Simulation summary

ruthenium iridium silicide (RuIr$_2$Si$_2$) in #164 / OFR2 (remark: doubtful: it includes the strain energy of another functional's geometry) / formation energy per atom -0.53 eV atom⁻¹
Pb2MgGeSe2S2 in C2 / HSE06 hybrid DFT / mean bond length at the S site for 6-fold coordination 2.874 Å / mean bond length at the Se site for 6-fold coordination 2.926 Å
U$_4$Ir$_4$TlIn intermetallic in #83 / r2SCAN meta-GGA / electronic DOS in a window of about ±0.4 eV centered on the Fermi energy 1.285 states/eV per atom / degree of spin polarisation around E$_F$ 48.80 % / largest local spin magnetic moment μ$_{spin}$ 1.821 Bohr magnetons
ZnMoN2 in P63/mmc, (11-20) surface, 4.3 Å film / r2SCAN+rVV10 / calculated direct gap E$_g$,dir 0.451 eV
titanium tantalum carbide (Ti$_7$TaC$_4$) in #160, neutral interstitial N (N$_\text{i}$), 24-atom supercell / HSEsol / electronic DOS in a window of about ±0.4 eV centered on the Fermi energy 0.348 states/eV per atom
Co$_2$Pt$_2$Ni$_3$ intermetallic in #12, (100) slab, 8.0 Å thin film / DFT (PBEsol) / calculated E$_g$ 0.00 eV
Pd8Al7Ir in P1, far pair / r2SCAN meta-GGA / closest separation of the Ir atom pair 4.872 Å
Nb3Ru, (010) film, about 9 Å thick ({110} on the underlying cubic axes), with V for the outermost Nb / r2SCAN meta-GGA (remark: doubtful) / electronic DOS in a window of about ±0.2 eV centered on the Fermi energy 1.050 states/eV per atom
ScZrRu2 in Fm-3m / DFT (PBEsol) / electronic DOS in a window of about ±0.2 eV centered on the Fermi energy 0.418 states/eV per atom / average v$_F$ 6.757 10⁵ m/s
silver indium telluride (AgInTe$_2$) in #115, neutral Ag vacancy (V$_\text{Ag}$), 32-atom supercell / r2SCAN meta-GGA / mean radial shift ⟨Δr⟩ of the defect's first neighbours (negative if inward) -0.204 Å / largest displacement magnitude among host-lattice atoms 0.216 Å
IrRhZnIn intermetallic in #215 / DFT (PBEsol) / V/N 14.8 Å^3/atom
ZrTa$_5$Nb$_4$ intermetallic in #123, (110) slab, 9.3 Å thin film / r2SCAN meta-GGA / surface formation energy 2.23 J m⁻²